Simulation summary

crystal	symmetry	case	theory	remark	result	measured
HfN (hafnium mononitride)	P63/mmc, hexagonal	(10-10) face, t_film = 13.5 Å	HSE06 hybrid DFT	-	theoretical band gap 0.00 eV	bulk HfN (Fm-3m): band gap 0 eV (a metal, no gap)
SrCF	C2/m, monoclinic	Si_C, substitution level 1/8	mBJ	-	theoretical widest gap near the Fermi level 3.100 eV; theoretical gap between filled and empty levels 3.100 eV	-
Na3GaI4	I4/mmm	-	DFT (PBEsol)	-	volume 33.0 Å³ per atom	-
Mo2RhNi	Pmmm, orthorhombic	(110) face, t_film = 4.4 Å	r2SCAN meta-GGA	-	theoretical band gap 0.00 eV	-
zinc-blende tin carbide	-	-	r2SCAN+rVV10	-	theoretical band gap 0.96 eV	-
SrPb2SnTe4	P4/mmm	neutral Sr vacancy, 32-atom cell, from the pure elements	DFT (PBEsol)	-	formation energy 4.70 eV	-
In6NPAs4	C2, monoclinic	Cd_In (site 3 of 3), substitution level 1/24	r2SCAN+rVV10	doubtful: it includes the strain energy of another functional's geometry	substitution energy 1.03 eV	-
Pd2Au3Sn2	C2/m	(110) surface, 9.8 Å film	PET-OMat-S (machine-learned potential)	-	surface energy 0.62 J/m²	-
Ga4N3As	Pm, monoclinic	neutral V_Ga (site 7 of 8), 32 atoms per supercell	WC	-	density of states within about 0.4 eV of the Fermi level 0.099 states/eV per atom	-
BaIrPtGa2	P4/nmm	(100) surface, 10.9 Å film	r2SCAN meta-GGA	-	work function 3.42 eV	-
SnO2 (stannic oxide)	Pnma, orthorhombic	(001) face, t_film = 11.3 Å	r2SCAN meta-GGA	-	electron affinity 6.43 eV	SnO2 (P42/mnm): electron affinity 4.9 eV
FeCo5Zn2	I4/mmm, tetragonal	(100) face, t_film = 9.8 Å	DFT (PBEsol)	-	mean distance to the nearest neighbour 2.368 Å; distance between the film's outermost nuclei 8.225 Å; shortest distance between two atoms 2.293 Å	-
ordered ScSe0.8S0.2	I4/m, tetragonal	neutral V_Sc (next to 2 S and 4 Se), vs. pure elements, 30 atoms/cell	DFT-LDA	doubtful: it includes the strain energy of another functional's geometry	formation energy 1.49 eV	-
RhCo3Pt	R3m, rhombohedral	-	MACE-MPA-0 (machine-learned potential)	-	shear modulus (Hill average) 95.46 GPa; Young's modulus (Hill average) 248.9 GPa; elastic constant C11 395.8 GPa; elastic constant C12 153.6 GPa; elastic constant C13 118.3 GPa; elastic constant C33 342.3 GPa	-
ScAlGe	I4/mmm, tetragonal	Si_Ge, substitution level 1/10	DFT (PBEsol)	-	substitution energy 0.08 eV	-
Rb2IrO2F4	C2/m, monoclinic	-	DFT (PBEsol)	-	density of states within about 0.4 eV of the Fermi level 0.371 states/eV per atom; spin polarisation near the Fermi level 62.24 %; largest spin moment on one atom 0.335 μB	-
Ti4AgAl5	P4/mmm, tetragonal	neutral V_Al (site 1 of 3), vs. pure elements, 40 atoms/cell	vdW-DF3-opt1	doubtful: it includes the strain energy of another functional's geometry	formation energy 2.74 eV	-
KNaEuNbO5	P4/nmm, tetragonal	W_Nb, substitution level 1/4	DFT (PBEsol)	-	substitution energy 0.56 eV	-
SrMgAlSn2	I-4m2, tetragonal	neutral N_i, 45 atoms per supercell	r2SCAN meta-GGA	-	density of states within about 0.4 eV of the Fermi level 0.324 states/eV per atom	-
BaSr3N2FBr	P2/m, monoclinic	-	HSE06 hybrid DFT	-	volume 22.9 Å³ per atom	-
LaPtPdIn	P-6m2	(11-20) surface, 6.9 Å film	DFT (PBEsol)	-	theoretical band gap 0.00 eV	-
Cd4HgS4Te	Imm2	-	DFT (PBEsol)	without LO-TO splitting	highest zone-center phonon frequency 271 cm⁻¹	-
Ag2CrO2	P-3m1, trigonal	-	HISS	-	largest spin moment on one atom 2.591 μB	-
Al5BN3As3	P3m1	-	HSE06 hybrid DFT	-	density of states within about 0.4 eV of the Fermi level 0.058 states/eV per atom	-